DFT results

1. HgGaAlSe4 (I-4): r2SCAN+rVV10 ρ_calc 5.76 g/cm3, cohesive energy per atom 3.31 eV/atom
2. hexagonal SrPt9Sb2P3 (P6_3/mmc): r2SCAN meta-GGA formation enthalpy -0.56 eV/atom
3. HfSe3 (P21/m), temperature: 300: Boltzmann equation in PET-MAD, on a structure that the potential relaxed and DFT didn't MLIP-BTE fraction of phonon thermal conductivity arising from intermode tunneling at room temperature 3 %, fractional four-phonon scattering rate Γ_4/Γ_tot of heat-carrying phonons at room temperature from the Boltzmann transport equation (BTE) using an ML interatomic potential 13 %, mean free path above which phonons carry half of the heat at room temperature (Boltzmann transport, machine-learned potential) 35.6 nm
4. half-Heusler MgCuSb: r2SCAN meta-GGA solar absorptivity of a planar surface 57 %, −ε′/ε″ (555 nm) 0.00, reflectance R at λ = 555 nm 47 %, luminous transmittance in daylight (10 nm film) 24 %, reflectivity difference ΔR between polarisations at λ = 555 nm 0 points, ratio of the second-largest to the largest principal plasma energy 1
5. cubic Mg2PtSb (F-43m): r2SCAN meta-GGA volume per atom 19.2 Å³ per atom
6. tetragonal Nb9S (P4/mmm), NM calculation: r2SCAN meta-GGA ρ_calc 8.27 g/cm3, cohesive energy per atom 6.20 eV/atom, electronic DOS g(E_F) 1.061 per eV per atom
7. orthorhombic Li2S (Pnma), anion: S, start: crystal: r2SCAN meta-GGA (remark: the crystal is unstable) hydrolysis reaction energy ΔE for H2S generation -0.14 eV per H₂O
8. monoclinic HfBr2Cl2 (P2/c): r2SCAN+rVV10 (remark: without LO-TO splitting) ω_max(Γ) 300 cm-1
9. rhombohedral Ba2BiNbO6 (R-3): r2SCAN meta-GGA high-frequency dielectric constant 5.48
10. tetragonal Au4Zn3Al5 (P-42m): r2SCAN meta-GGA magnetic moment per atom 0.00 μB per atom
11. 2H-LiNbSe2: r2SCAN meta-GGA formation enthalpy -1.24 eV/atom
12. cubic K2Nb2Si3O12 (P2_13): DFT (PBEsol) formation enthalpy -2.73 eV/atom
13. rhombohedral LiCrS2 (R3m): r2SCAN meta-GGA maximum eigenvalue of the hole effective-mass tensor 2.76 m_0, splitting between the top two valence bands at the VBM 0.07 eV, smallest splitting between the lowest and next conduction bands near the conduction band minimum 0.13 eV, smallest energy separation to the next band among states near the valence band maximum 0.00 eV
14. hexagonal SrNi3Ge2 (P6_3/mmc): r2SCAN+rVV10 ρ_calc 6.92 g/cm3, decomposition energy ΔE_d (compound minus competing phases) 2 meV/atom, cohesive energy per atom 4.60 eV/atom, electronic DOS g(E_F) 0.43 per eV per atom
15. cubic Ca4Rh3H12 (Im-3m): r2SCAN meta-GGA formation enthalpy -0.67 eV/atom
16. cubic Rb4Au3Br (Im-3m): r2SCAN+rVV10 with independent particles and r2SCAN+rVV10's gap independent-particle electronic dielectric constant 5.56, spread of the absorption onset energy E_onset between polarisations 0.00 eV
17. monoclinic BAsO3 (P2_1): r2SCAN, of the electrons alone, at long wavelengths refractive index n 1.671, birefringence δ 0.192
18. cubic Li2NiSb (F-43m): r2SCAN meta-GGA volume per atom 14.2 Å³ per atom
19. trigonal LuWSe2Br3 (P3): r2SCAN+rVV10 with independent particles and HSE06's gap independent-particle electronic dielectric constant 6.32, spread of the absorption onset energy E_onset between polarisations 1.40 eV, theoretical maximum solar cell efficiency for a film 500 nm thick 25.6 %, absorption coefficient at 589 nm 6.15 per μm
20. MgZnMo3N5 (P63mc): a learned potential, which relaxed it where DFT didn't relaxed volume (MLIP only) 9.68 Å³ per atom, formation energy E_f from a purely MLIP-based relaxation -0.555 eV/atom, MLIP hull distance at the MLIP-optimized geometry 56 meV/atom
21. monoclinic ordered AgTa0.5Nb0.5O3 (P2_1): HSE06 hybrid DFT computed electronic band gap 3.31 eV
22. NaCdF3 (R-3): r2SCAN meta-GGA volume per atom 14.8 Å³ per atom
23. rhombohedral In2ZrBr6 (R-3): HSE06 hybrid DFT computed electronic band gap 2.84 eV
24. Cs2NiP (P-6m2): r2SCAN+rVV10 formation enthalpy -0.34 eV/atom